Computed values

We ran GFN1-xTB (tight binding) on In3GaN4 (Cm) (+2.4% biaxial strain in the (100) plane) and found that its cell volume per atom is 17 Å^3/atom.

When trigonal SnGeTe<sub>4</sub> (P-3m1, trigonal) is calculated with LDA (remark: doubtful), the average DOS within approximately ±0.2 eV of the Fermi level is 0.716 states/eV per atom.

We ran PBEsol on As1 Ba2 Br2 Cs1 (No. 187) ((0001)-plane biaxial strain: +1.5%, cell clamped out of plane) and found that its strain energy is 2.841 meV/atom and its mean in-plane stress (negative in compression) is 0.779 GPa.

When hexagonal FeTaS<sub>4</sub> (P-6m2, hexagonal) is calculated with PBE+D3(BJ), the average DOS within approximately ±0.2 eV of the Fermi level is 0.637 states/eV per atom, the spin polarisation of the electronic states near the Fermi level is -16.31 % and the largest local magnetic moment (spin contribution) is 1.508 Bohr magnetons.

We ran HSE06 on an atomically thin sheet of MnCl<sub>2</sub> and found that its largest local magnetic moment (spin contribution) is 4.513 Bohr magnetons.

When tetragonal SrCaCr<sub>2</sub>F<sub>10</sub> (I4/mmm, tetragonal) is calculated with PBE+U, the largest local magnetic moment (spin contribution) is 2.930 Bohr magnetons.

When Pb2HfZrO6 (Fm-3m) is calculated with SevenNet-l3i5 (machine-learned potential), the lowest ω<sub>opt</sub>(Γ) (< 0 if imaginary) is -166.2 cm-1.

When RuAl2Co (Fm-3m) (at 15 GPa) is calculated with PBE, the computed electronic band gap is 0.0 eV.

We ran PBEsol on hexagonal TaC (P-6m2, hexagonal) (lattice fixed to that of TaN) and found that its average DOS within approximately ±0.2 eV of the Fermi level is 0.753 states/eV per atom and its ⟨v<sub>F</sub>⟩ is 4.020 10⁵ m/s.

We ran PBE on trigonal Al<sub>3</sub>P<sub>2</sub>As (P3m1, trigonal) (uniaxial strain ε = -1.2% along [0001]) and found that its static k value is 11.

When monoclinic AuNaTe<sub>4</sub> (P2/c, monoclinic) is calculated with r2SCAN, the cell parameter a is 9.416 Å, the unit-cell parameter b is 4.777 Å, the length of lattice vector c is 10.25 Å, the density is 6.042 g cm⁻³, the avg. NN distance r<sub>NN</sub> is 2.756 Å and the β angle of the conventional unit cell is 119.5 deg.

When tetragonal AuIn<sub>3</sub> (P4/mmm, tetragonal) is calculated with r2SCAN, the average DOS within approximately ±0.2 eV of the Fermi level is 0.394 states/eV per atom and the ⟨v<sub>F</sub>⟩ is 10.18 10⁵ m/s.